First-principles data

Formula	Space group	Functional	Result
cubic ordered BaZr0.5Ti0.5O3	Fm-3m	DFT-HSE06	formation energy -3.32 eV atom⁻¹
cubic K2OsNbO6	Fm-3m	DFT-r2SCAN	maximum atomic magnetic moment μ_max 1.01 μB; Js 0.00 T; magnitude of the spin polarisation P at the Fermi energy 0.0 %; energetic preference for ferromagnetism over the lowest-lying alternative ordering -196 meV per magnetic atom
monoclinic ScTi4S5	C2	DFT-r2SCAN	elastic shear modulus 103 GPa; tensile modulus 247 GPa
orthorhombic Pr2Co2Al	Immm	DFT-PBE	crystal density 6.97 g/cc; E_compound − E_competing phases 61 meV atom⁻¹; electronic DOS g(EF) 0.84 per eV per atom